Computed values

Within LAK on r2SCAN geometries, an In atom (bonded to 6 O; 2.54 Å from the defect) at interstitial H (charge +1; as a hydroxyl; nearest metals Zn at 2.2 Å, In at 2.5 Å, In at 2.6 Å, Ga at 2.6 Å and In at 2.7 Å) in amorphous InGaZnO4 (remark: such values missed their lab check, which had only other elements; a learned potential made the glass) is found to have a ¹¹⁵In quadrupolar coupling constant C_Q of -97 MHz.

An In atom (bonded to 6 O; to 5 O without the defect; 2.52 Å from the defect) at interstitial H (charge -1; as a hydroxyl; nearest metals Ga at 2.5 Å, In at 2.5 Å, In at 2.6 Å, In at 2.7 Å and Zn at 2.8 Å) in amorphous In-Ga-Zn-O (In:Ga:Zn = 1:1:4) was studied in LAK on r2SCAN geometries (remark: such values missed their lab check, which had only other elements; a learned potential made the glass; it may ionize in a larger cell; metals trap two of the electrons, and in HSE06 such forms are almost never as stable as charge +1; includes a lasting rearrangement of the glass), where its ¹¹⁵In quadrupolar coupling constant C_Q equals -193 MHz.

Within LAK on r2SCAN geometries, an In atom (with a share of the trapped electrons; neighbours O at 2.12, 2.19, 2.21 and 2.30 Å; nearest metal In at 2.99 Å; 3.92 Å from the defect) at interstitial H (charge -1; as a hydroxyl; nearest metals In at 2.6 Å, In at 2.7 Å, In at 2.7 Å, In at 3.2 Å and In at 3.2 Å) in amorphous In2O3 (remark: such values missed their lab check, which had only other elements; a learned potential made the glass; it may ionize in a larger cell; metals trap two of the electrons, and in HSE06 such forms are almost never as stable as charge +1; includes a lasting rearrangement of the glass) is found to have a ¹¹⁵In quadrupolar coupling constant C_Q of 159 MHz and an EFG asymmetry parameter η of 0.88.

An In atom (bonded to 5 O; 2.97 Å from the defect) at an O vacancy holding one H (charge +1; as H on metal; the missing O was bonded to 1 In and 3 Zn; nearest metals Zn at 2.0 Å, Zn at 2.1 Å, Zn at 2.4 Å, In at 2.5 Å and In at 3.0 Å) in amorphous In-Ga-Zn-O (In:Ga:Zn = 3:1:1) was studied in HSE06 on r2SCAN geometries (remark: such values missed their lab check, which had only other elements; a learned potential made the glass), where its ¹¹⁵In quadrupolar coupling constant C_Q equals -181 MHz.

Within LAK on r2SCAN geometries, an In atom (bonded to 6 O; 3.91 Å from the defect) at an O vacancy holding one H (charge -1; as H on metal; the missing O was bonded to 4 In; nearest metals In at 1.7 Å, In at 1.9 Å, In at 2.2 Å, In at 3.1 Å and In at 3.7 Å) in amorphous In-Ga-Zn oxide (In:Ga:Zn = 10:1:1) (remark: such values missed their lab check, which had only other elements; a learned potential made the glass; it may ionize in a larger cell; metals trap two of the electrons, and in HSE06 such forms are almost never as stable as charge +1) is found to have a ¹¹⁵In quadrupolar coupling constant C_Q of 172 MHz.

Within r2SCAN meta-GGA, an In atom (bonded to 6 O; 3.50 Å from the defect) at interstitial H (charge -1; as a hydroxyl; nearest metals Ga at 2.3 Å, Zn at 2.5 Å, Zn at 2.5 Å, Zn at 2.5 Å and Ga at 2.6 Å) in amorphous In-Ga-Zn-O (In:Ga:Zn = 4:2:3) (remark: such values missed their lab check, which had only other elements; a learned potential made the glass; it may ionize in a larger cell; metals trap two of the electrons, and in HSE06 such forms are almost never as stable as charge +1) is found to have a ¹¹⁵In quadrupolar coupling constant C_Q of -220 MHz and an EFG asymmetry parameter η of 0.40.

An In atom (with a share of the trapped electrons; neighbours O at 2.18, 2.19, 2.22, 2.25 and 2.32 Å; nearest metal In at 2.86 Å; 4.14 Å from the defect) at interstitial H (charge -1; as a hydroxyl; nearest metals Ga at 2.3 Å, In at 2.4 Å, In at 2.4 Å, Zn at 2.5 Å and Ga at 2.5 Å) in amorphous In-Ga-Zn oxide (In:Ga:Zn = 2:2:1) was studied in r2SCAN meta-GGA (remark: such values missed their lab check, which had only other elements; a learned potential made the glass; it may ionize in a larger cell; metals trap two of the electrons, and in HSE06 such forms are almost never as stable as charge +1), where its ¹¹⁵In quadrupolar coupling constant C_Q equals -122 MHz and its EFG asymmetry parameter η equals 0.76.

Within LAK on r2SCAN geometries, an In atom (bonded to 4 O and 1 H; to 5 O without the defect; 1.86 Å from the defect) at interstitial H (charge -1; as H on metal; nearest metals In at 1.8 Å, In at 1.9 Å, Ga at 3.1 Å, In at 3.2 Å and In at 3.4 Å) in non-crystalline In-Ga oxide of metal composition In:Ga = 3:1 (remark: such values missed their lab check, which had only other elements; a learned potential made the glass; usually not the lowest form at this charge; includes a lasting rearrangement of the glass) is found to have a ¹¹⁵In quadrupolar coupling constant C_Q of -151 MHz.

An In atom (bonded to 5 O and 1 H; to 6 O without the defect; 2.18 Å from the defect) at an O vacancy holding two H (charge +2; as one H on metal and a hydroxyl; the missing O was bonded to 4 In; nearest metals In at 2.1 Å, In at 2.2 Å, In at 2.3 Å, In at 2.6 Å and In at 3.6 Å) in amorphous In-Ga oxide (In:Ga = 2:1) was studied in HSE06 on r2SCAN geometries (remark: such values missed their lab check, which had only other elements; a learned potential made the glass; the sign means little, as η is near 1), where its ¹¹⁵In quadrupolar coupling constant C_Q equals 232 MHz.

An In atom (neighbours O at 2.05, 2.13, 2.26, 2.28 and 2.40 Å; H at 1.83 Å; nearest metal Ga at 3.05 Å; 1.83 Å from the defect) at an O vacancy holding one H (charge +1; as H on metal; the missing O was bonded to 3 In and 1 Zn; nearest metals In at 1.9 Å, In at 2.2 Å, In at 2.3 Å, Ga at 3.5 Å and Zn at 3.5 Å) in amorphous In-Ga-Zn oxide (In:Ga:Zn = 2:1:1) was studied in r2SCAN meta-GGA (remark: such values missed their lab check, which had only other elements; a learned potential made the glass; includes a lasting rearrangement of the glass), where its ¹¹⁵In quadrupolar coupling constant C_Q equals -283 MHz and its EFG asymmetry parameter η equals 0.85.

An In atom (bonded to 6 O; 3.39 Å from the defect) at an O vacancy (charge 0; the missing O was bonded to 1 In, 1 Ga and 2 Zn; nearest metals Ga at 1.7 Å, Zn at 1.7 Å, In at 1.8 Å, Zn at 2.3 Å and In at 3.4 Å) in amorphous In-Ga-Zn-O (In:Ga:Zn = 1:1:2) was studied in r2SCAN meta-GGA (remark: such values missed their lab check, which had only other elements; a learned potential made the glass), where its ¹¹⁵In quadrupolar coupling constant C_Q equals 362 MHz and its EFG asymmetry parameter η equals 0.63.

An In atom (bonded to 6 O; to 7 O without the defect; 3.26 Å from the defect) at interstitial H (charge +1; as a hydroxyl; nearest metals Ga at 2.3 Å, Ga at 2.5 Å, Zn at 2.7 Å, Ga at 3.3 Å and In at 3.3 Å) in amorphous In-Ga-Zn-O (In:Ga:Zn = 2:1:2) was studied in r2SCAN meta-GGA (remark: such values missed their lab check, which had only other elements; a learned potential made the glass; includes a lasting rearrangement of the glass; the sign means little, as η is near 1), where its ¹¹⁵In quadrupolar coupling constant C_Q equals 132 MHz and its EFG asymmetry parameter η equals 0.95.

Within HSE06 on r2SCAN geometries, an In atom (bonded to 4 O; to 5 O without the defect; 3.11 Å from the defect) at an O vacancy holding one H (charge +1; as H on metal; the missing O was bonded to 2 In, 1 Ga and 1 Zn; nearest metals Ga at 1.9 Å, Zn at 2.5 Å, In at 2.7 Å, In at 3.1 Å and In at 3.6 Å) in amorphous In-Ga-Zn-O (In:Ga:Zn = 3:2:1) (remark: such values missed their lab check, which had only other elements; a learned potential made the glass; the sign means little, as η is near 1) is found to have a ¹¹⁵In quadrupolar coupling constant C_Q of 211 MHz.

An In atom (bonded to 6 O; 3.05 Å from the defect) at interstitial H (charge +1; as a hydroxyl; nearest metals In at 2.5 Å, In at 2.5 Å, In at 3.0 Å, In at 3.0 Å and In at 3.0 Å) in amorphous In-Ga-Zn-O (In:Ga:Zn = 5:1:3) was studied in LAK on r2SCAN geometries (remark: such values missed their lab check, which had only other elements; a learned potential made the glass), where its ¹¹⁵In quadrupolar coupling constant C_Q equals -204 MHz.

An In atom (bonded to 5 O at 2.00 to 2.30 Å) in non-crystalline In-Zn oxide of metal composition In:Zn = 1:1 (pristine, quenched model 1) was studied in LAK on r2SCAN geometries (remark: such values missed their lab check, which had only other elements; a learned potential made the glass), where its ¹¹⁵In quadrupolar coupling constant C_Q equals -290 MHz.